formula	symmetry	theory	remark	energy of formation [eV/atom]
Sn3Ge3N8	R3	PBEsol+D3(BJ)	doubtful: it includes the strain energy of another functional's geometry	0.03